Computed values

Calculations on monoclinic CoNi$_2$Cu (P2/m) with DFT (LDA) yield a magnetic moment per atom of 0.64 Bohr magnetons per atom.
With DFT-PBE, we obtain for tetragonal ZrNbO$_4$ (P4/mmm) (uniaxial strain ∥ [001]: +0.8%) a cell parameter a of 3.582 Å, a c-axis lattice parameter of 5.069 Å, a ρ of 6.336 g/cm³, an average nearest-neighbor distance ⟨d$_{NN}$⟩ of 2.184 Å, a minimum first-shell coordination distance d$_{min}$ of O of 2.179 Å and a longest O bond length in the first coordination shell of 2.586 Å.